YCu3Cr4O12 [Im-3]; r2SCAN; computed band gap: 0.3 eV
layered CoLiO₂; HSE06; computed band gap: 4.2 eV
K2Mg3H8 [Cmmm]; r2SCANh; computed band gap: 4.1 eV
Cd₅S₄Se [R3m, No. 160]; HSE06+D3; computed band gap: 1.8 eV
O₇Si₂SrZr [P2₁/c, No. 14]; HSE06; computed band gap: 6.7 eV
Cu₂HgSe₂SnTe₂ [C2, No. 5]; HSE06; computed band gap: 0.4 eV
CaPd7 [Fm-3m]; r2SCAN; computed band gap: 0.0 eV
cyclodecasulfur (S); HSE06; computed band gap: 3.0 eV [experimental value: S (orthorhombic, Fddd): band gap = 2.6 eV]
Pd₇Zn intermetallic [Fm3̄m, No. 225]; revTPSS; computed band gap: 0.0 eV
Hf2MoIn [P4/mmm]; r2SCAN; computed band gap: 0.0 eV
strontium beryllium oxide Sr₂BeO₃ [Cmce, No. 64]; HSE06; computed band gap: 5.5 eV
rubidium lithium chloride Rb₂LiCl₃ [Cmcm, No. 63]; r2SCAN+rVV10; computed band gap: 5.8 eV